Simulation summary

Compound	Symmetry	Method	Ce site magnetic moment without the 4f moments on Dy [μB]
K₄Ce₃DyS₈	R-3m	r²SCAN+rVV10	0.99
Na₄CeDy₃S₈	R-3m	r2SCAN	0.99